amorphous ternary oxide containing gallium and zinc in a mole ratio of 5 to 1, Ga atom (neighbours O at 1.85, 1.87 and 1.89 Å; H at 1.54 Å; nearest metal Ga at 3.02 Å; 1.54 Å from the defect) at interstitial H (charge -1; as H on metal; nearest metals Ga at 1.5 Å, Ga at 1.8 Å, Ga at 3.0 Å, Ga at 3.1 Å and Ga at 3.2 Å); DFT-r2SCAN (remark: such values missed their lab check; a learned potential made the glass; usually not the lowest form at this charge); quadrupole coupling C_Q of ⁷¹Ga: -16.3 MHz; field-gradient asymmetry η: 0.30
amorphous In-Ga-Zn oxide (In:Ga:Zn = 2:1:1), Ga atom (bonded to 4 O; to 5 O without the defect; 2.36 Å from the defect) at an O vacancy (charge +2; the missing O was bonded to 2 In, 1 Ga and 1 Zn; nearest metals Zn at 2.2 Å, Ga at 2.4 Å, In at 2.4 Å, In at 2.6 Å and Zn at 3.5 Å); HSE06 on r2SCAN geometries (remark: such values missed their lab check; a learned potential made the glass); quadrupole coupling C_Q of ⁷¹Ga: 19.6 MHz
amorphous InGaZnO<sub>4</sub> (a-InGaZnO<sub>4</sub>), Ga atom (bonded to 5 O; 2.52 Å from the defect) at interstitial H (charge +1; as a hydroxyl; nearest metals Zn at 2.5 Å, Ga at 2.5 Å, In at 2.6 Å, In at 3.4 Å and In at 3.4 Å); DFT-r2SCAN (remark: such values missed their lab check; a learned potential made the glass); quadrupole coupling C_Q of ⁷¹Ga: -6.3 MHz; field-gradient asymmetry η: 0.51
amorphous ternary oxide containing indium and gallium in a mole ratio of 1 to 1, Ga atom (bonded to 4 O at 1.81 to 1.91 Å), defect-free, quenched sample 2; DFT-r2SCAN (remark: such values missed their lab check; a learned potential made the glass); quadrupole coupling C_Q of ⁷¹Ga: -19.5 MHz; field-gradient asymmetry η: 0.80
amorphous Ga<sub>2</sub>O<sub>3</sub> (a-Ga<sub>2</sub>O<sub>3</sub>), Ga atom (bonded to 4 O; 3.99 Å from the defect) at an O vacancy holding two H (charge +2; as one H on metal and a hydroxyl; the missing O was bonded to 4 Ga; nearest metals Ga at 1.8 Å, Ga at 2.1 Å, Ga at 2.2 Å, Ga at 2.4 Å and Ga at 3.3 Å); LAK on r2SCAN geometries (remark: such values missed their lab check; a learned potential made the glass); quadrupole coupling C_Q of ⁷¹Ga: -3.7 MHz
amorphous 1:4:1 indium-gallium-zinc oxide, Ga atom (neighbours O at 1.89, 1.94, 1.94 and 2.20 Å; H at 1.57 Å; nearest metal Ga at 2.86 Å; 1.57 Å from the defect) at an O vacancy holding two H (charge 0; as two H on metals; the missing O was bonded to 1 In and 2 Ga; nearest metals Ga at 2.1 Å, Ga at 2.4 Å, In at 2.5 Å, Ga at 2.9 Å and Ga at 3.3 Å); LAK on r2SCAN geometries (remark: such values missed their lab check; a learned potential made the glass); quadrupole coupling C_Q of ⁷¹Ga: 24.5 MHz; field-gradient asymmetry η: 0.29
amorphous 1:3:2 indium-gallium-zinc oxide, Ga atom (bonded to 5 O; to 4 O without the defect; 3.64 Å from the defect) at an O vacancy (charge 0; the missing O was bonded to 2 In and 1 Ga; nearest metals Ga at 1.6 Å, In at 1.7 Å, In at 2.2 Å, Zn at 2.7 Å and Ga at 2.7 Å); LAK on r2SCAN geometries (remark: such values missed their lab check; a learned potential made the glass); quadrupole coupling C_Q of ⁷¹Ga: 25.8 MHz
amorphous 2:2:1 indium-gallium-zinc oxide, Ga atom (bonded to 5 O; 2.50 Å from the defect) at interstitial H (charge +1; as a hydroxyl; nearest metals Ga at 2.3 Å, Ga at 2.5 Å, Ga at 2.6 Å, In at 2.7 Å and In at 3.5 Å); LAK on r2SCAN geometries (remark: such values missed their lab check; a learned potential made the glass; includes a lasting rearrangement of the glass); quadrupole coupling C_Q of ⁷¹Ga: -21.9 MHz
amorphous ternary oxide containing gallium and zinc in a mole ratio of 1 to 2, Ga atom (neighbours O at 1.85, 1.86 and 1.93 Å; H at 1.54 Å; nearest metal Zn at 3.15 Å; 1.54 Å from the defect) at an O vacancy holding one H (charge +1; as H on metal; the missing O was bonded to 2 Ga and 2 Zn; nearest metals Ga at 1.7 Å, Zn at 2.5 Å, Zn at 2.7 Å, Zn at 3.4 Å and Ga at 3.6 Å); HSE06 on r2SCAN geometries (remark: such values missed their lab check; a learned potential made the glass; includes a lasting rearrangement of the glass); quadrupole coupling C_Q of ⁷¹Ga: -29.3 MHz; field-gradient asymmetry η: 0.37
amorphous In-Ga-Zn oxide (In:Ga:Zn = 3:2:1), Ga atom (bonded to 4 O at 1.81 to 1.88 Å) (the lower in coupling of 2 such), defect-free, quenched sample 2; HSE06 on r2SCAN geometries (remark: such values missed their lab check; a learned potential made the glass); quadrupole coupling C_Q of ⁷¹Ga: 12.3 MHz
amorphous ternary oxide containing gallium and zinc in a mole ratio of 1 to 1, Ga atom (bonded to 4 O; 3.36 Å from the defect) at interstitial H (charge -1; as H on metal; nearest metals Ga at 1.6 Å, Ga at 2.2 Å, Ga at 3.0 Å, Zn at 3.1 Å and Zn at 3.3 Å); DFT-r2SCAN (remark: such values missed their lab check; a learned potential made the glass; usually not the lowest form at this charge); quadrupole coupling C_Q of ⁷¹Ga: 13.0 MHz; field-gradient asymmetry η: 0.48
amorphous 3:1:1 indium-gallium-zinc oxide, Ga atom (bonded to 5 O at 1.88 to 2.01 Å), defect-free, quenched sample 2; r2SCAN with semicore states (remark: such values missed their lab check; a learned potential made the glass); quadrupole coupling C_Q of ⁷¹Ga: 7.8 MHz